DFT results

r2SCAN+rVV10 predicts that the reaction [C6H5N]H* + SiH2(NEt2)2 → [C6H5N]SiH2(NEt2)* + HNEt2 (SiH2(NEt2)2 = bis(diethylamino)silane) at a full inhibitor layer of aniline (bound by aniline → C6H6N* + ½ H2; 2.7 per nm²) on bare W(110) (1.48 nm² cell) (remark: not checked against measurements) has an adsorbed-product state energy with respect to the isolated reactants of -0.15 eV.
transition-state theory on optB88-vdW//r2SCAN+rVV10 predicts that the reaction [C2H6N]* + Mo(cht)(CO)3 → [C2H6N]Mo(cht)(CO)2* + CO (Mo(cht)(CO)3 = tricarbonyl(cycloheptatriene)molybdenum) at a full inhibitor layer of bis(dimethylamino)dimethylsilane (bound by SiMe2(NMe2)2 → SiC4H12N* + C2H6N*; 1.1 per nm²), less one molecule per cell, on clean (100)-oriented TiN surface (1.78 nm² supercell, gas pressure 10 Pa) (remark: not checked against measurements; a spectator ligand has slipped on or left its metal; an unconfirmed saddle; other bonds change too; with estimated vibrations) has a lg(k/s⁻¹) for the reaction starting from the adsorbed state, 250 °C of -13.1.
optB88-vdW//r2SCAN+rVV10 predicts that the reaction OH* + OctSH → C8H17S* + H2O (OctSH = 1-octanethiol) on a-HfO<sub>2</sub> with a surface OH coverage of 6.7 per nm² (2.39 nm² periodic slab model) (remark: not checked against measurements; one patch of a glass that a learned potential made) has an adsorbed-product state energy with respect to the isolated reactants of -1.25 eV, a ΔE<sub>rxn</sub> (separated reactants → separated products) of -0.33 eV, a reaction energy from the separated reactants to the separated products, with the surface annealed of -0.56 eV and an energy required to desorb the gaseous product of 0.92 eV.
transition-state theory on r2SCAN+rVV10 predicts that H2 adsorbed on a full inhibitor layer of butyl(dimethylamino)dimethylsilane (bound by SiMe2(nBu)(NMe2) → SiC8H20N* + ½ H2; 1.3 per nm²) on bare Cu(111) (1.48 nm² cell, gas at 10 Pa) (remark: this method missed its lab check on layers' densities and losses) has a lg θ<sub>eq</sub> for molecular adsorption at 250 °C, with no reactions considered of -7.5.
r2SCAN+rVV10 predicts that the reaction MoOCl4 → MoOCl3* + Cl* (opening one of the surface's Si-O bonds) on α-cristobalite SiO<sub>2</sub>(101) at a coverage of 4.9 Cl nm⁻² (1.63 nm² periodic slab model) has a q<sub>Bader</sub> of the reacting Si atom at the transition state of 3.31 e, a q<sub>Bader</sub> of the reacting O atom at the transition state of -1.63 e, a q<sub>Bader</sub> of the reacting Mo atom at the transition state of 2.36 e and a q<sub>Bader</sub> of the reacting Cl atom at the transition state of -0.76 e.
optB88-vdW//r2SCAN+rVV10 predicts that the reaction Ge-H* + MoF6 → Ge-F* + MoHF5 on Si0.5Ge0.5(100)-(2×1), with one H on each dimer atom (1.22 nm² cell) (remark: not checked against measurements; one random arrangement of the alloy) has an adsorbed-product state energy with respect to the isolated reactants of 0.11 eV, a ΔE<sub>rxn</sub> (separated reactants → separated products) of 0.91 eV and an energy required to desorb the gaseous product of 0.80 eV.
rev-vdW-DF2//r2SCAN+rVV10 gives the reaction Ru(PhEt)(Et-chd) → Ru(PhEt)* + Et-chd (Ru(PhEt)(Et-chd) = (1-ethyl-1,4-cyclohexadiene)(ethylbenzene)ruthenium) on amorphous Si<sub>3</sub>N<sub>4</sub> surface with 4.3 F atoms and 4.3 NH groups per nm² (1.16 nm² periodic slab model) (remark: r2SCAN+rVV10 missed its lab check on barriers; a higher saddle may lie on the way; a lower path may exist; an approximate top, which may be no true saddle; its edge-sharing tetrahedra may be unusually reactive; one patch of a glass that a learned potential made; the slab has a lower form) a transition-state level, with the zero of energy at the separated reactants of 1.15 eV.
transition-state theory on optB88-vdW//r2SCAN+rVV10 predicts that the reaction Cu(hfac)2 → C10HCuF12O4* + H* (by C-H scission; Cu(hfac)2 = bis(hexafluoroacetylacetonato)copper) on clean (0001) surface of ruthenium (1.57 nm² supercell, gas pressure 10 Pa) (remark: r2SCAN+rVV10 missed its lab check on sticking probabilities; assumes that the H is carried off; crowded by its periodic images; the adsorbed molecule has a nearly broken bond) has a log10(net TOF / s⁻¹) at 150 °C, without competing reactions of -3.3, a log10(net TOF / s⁻¹) at 250 °C, without competing reactions of -0.1, a log10(net TOF / s⁻¹) at 350 °C, without competing reactions of 2.1 and a log10(net TOF / s⁻¹) at 450 °C, without competing reactions of 3.5.
optB88-vdW//r2SCAN+rVV10 predicts that bis(acetylacetonato)dicarbonylruthenium adsorbed on a-Al<sub>2</sub>O<sub>3</sub> with a surface OH coverage of 7.2 per nm² (2.22 nm² periodic slab model) (remark: not checked against measurements; one patch of a glass that a learned potential made; the slab has a lower form) has a molecular adsorption energy (negative if bound) of -1.66 eV.
transition-state theory on optB88-vdW//r2SCAN+rVV10 gives the reaction Ru(tmm)(CO)3 → RuC6H6O2* + CO* (Ru(tmm)(CO)3 = tricarbonyl(trimethylenemethane)ruthenium) at a full inhibitor layer of butanethiol (bound by BuSH → C4H9S* + ½ H2; 5.0 per nm²) on (110) face of molybdenum with a half monolayer of atomic oxygen adsorbed in threefold hollow positions (2×1 periodicity) (1.82 nm² supercell, gas pressure 10 Pa) (remark: not checked against measurements; a structure isn't fully relaxed; from a constrained structure, not a true saddle; the final products' energy is unknown; with estimated vibrations) a log10(net TOF / s⁻¹) at 150 °C, without competing reactions of -40.3, a log10(net TOF / s⁻¹) at 250 °C, without competing reactions of -32.8 and a log10(net TOF / s⁻¹) at 350 °C, without competing reactions of -27.7.
HSE06-D3(BJ)//r2SCAN+rVV10 predicts that H2O adsorbed on a full inhibitor layer of 3-hexyne (bound by hexyne + H* → C6H11*; 2.8 per nm²) on native cobalt oxide, modelled as wurtzite CoO(0001) with 5.7 bridging OH/nm² (1.40 nm² periodic slab model) (remark: r2SCAN+rVV10 missed its lab check on layers' densities and losses; includes a rearrangement of the surface) has a molecular adsorption energy (negative if bound) of -0.80 eV.
r2SCAN+rVV10 predicts that the reaction N-H* + Hf(NMe2)4 → N-Hf(NMe2)3* + HNMe2 (Hf(NMe2)4 = tetrakis(dimethylamido)hafnium) on θ-TaN(0001) slab with a complete layer of NH sitting where the next N atoms would be (0.89 nm² periodic slab model) (remark: not checked against measurements; its electronic state is in doubt) has a ΔE<sub>rxn</sub> (separated reactants → separated products) of -1.12 eV.